## AcNpO2P (space group Cmcm, #63)
DFT (r2SCAN) results
states at the Fermi level per eV per atom of its element (Ac 6d): 0.001
states at the Fermi level per eV per atom of its element (Ac 5f): 0.001
states at the Fermi level per eV per atom of its element (Np 6d): 0.014
states at the Fermi level per eV per atom of its element (Np 5f): 0.013
states at the Fermi level per eV per atom of its element (P 3p): 0.004
states at the Fermi level per eV per atom of its element (O 2p): 0.00

## IrLaPRhSn (space group P4/nmm, #129)
DFT (r2SCAN) results
states at the Fermi level per eV per atom of its element (P 3p): 0.21

## STeZr (space group P63mc, #186)
r2SCAN+rVV10 results
states at the Fermi level per eV per atom of its element (Zr 4d): 0.088
states at the Fermi level per eV per atom of its element (Te 5s): 0.001
states at the Fermi level per eV per atom of its element (Te 5p): 0.010
states at the Fermi level per eV per atom of its element (S 3p): 0.021

## La8SnAs5 (space group I-4)
r2SCAN+rVV10 results
states at the Fermi level per eV per atom of its element (La 5d): 1.14
states at the Fermi level per eV per atom of its element (La 4f): 0.11
states at the Fermi level per eV per atom of its element (Sn 5s): 0.011
states at the Fermi level per eV per atom of its element (Sn 5p): 0.22
states at the Fermi level per eV per atom of its element (As 4s): 0.007
states at the Fermi level per eV per atom of its element (As 4p): 0.11

## LaMnAl4 (space group Pmma)
DFT (r2SCAN) results
states at the Fermi level per eV per atom of its element (La 5d): 0.32
states at the Fermi level per eV per atom of its element (La 4f): 0.062
states at the Fermi level per eV per atom of its element (Mn 3d): 0.49
states at the Fermi level per eV per atom of its element (Al 3p): 0.13

## intermetallic Hf2ZrAl (space group P4/mmm, #123)
DFT (r2SCAN) results
states at the Fermi level per eV per atom of its element (Hf 5d): 0.79
states at the Fermi level per eV per atom of its element (Zr 4d): 0.95
states at the Fermi level per eV per atom of its element (Al 3p): 0.22

## intermetallic CrAl3 (space group Pm-3m, #221)
DFT (r2SCAN) results
states at the Fermi level per eV per atom of its element (Cr 3d): 0.49
states at the Fermi level per eV per atom of its element (Al 3p): 0.16

## lanthanum hafnium nitride La4HfN5 (space group I4, #79)
DFT (r2SCAN) results
states at the Fermi level per eV per atom of its element (La 5d): 0.40
states at the Fermi level per eV per atom of its element (La 4f): 0.040
states at the Fermi level per eV per atom of its element (Hf 5d): 0.089
states at the Fermi level per eV per atom of its element (N 2p): 0.045

## AsOTiY (space group P4/nmm, #129)
DFT (r2SCAN) results
states at the Fermi level per eV per atom of its element (Y 4d): 0.12
states at the Fermi level per eV per atom of its element (Ti 3d): 1.42
states at the Fermi level per eV per atom of its element (As 4s): 0.007
states at the Fermi level per eV per atom of its element (As 4p): 0.18
states at the Fermi level per eV per atom of its element (O 2p): 0.039

## MgAu6Sb (space group P4/mmm)
DFT (r2SCAN) results
states at the Fermi level per eV per atom of its element (Au 5d): 0.10
states at the Fermi level per eV per atom of its element (Sb 5s): 0.051
states at the Fermi level per eV per atom of its element (Sb 5p): 0.69

## barium nickel phosphide BaNi2P2 (space group I4/mmm, #139)
DFT (r2SCAN) results
states at the Fermi level per eV per atom of its element (Ba 5d): 0.51
states at the Fermi level per eV per atom of its element (Ni 3d): 0.72
states at the Fermi level per eV per atom of its element (P 3p): 0.53

## titanium tantalum boride TiTa4B6 (space group Cmmm, #65)
DFT (r2SCAN) results
states at the Fermi level per eV per atom of its element (Ti 3d): 0.41
states at the Fermi level per eV per atom of its element (Ta 5d): 0.32
states at the Fermi level per eV per atom of its element (B 2p): 0.045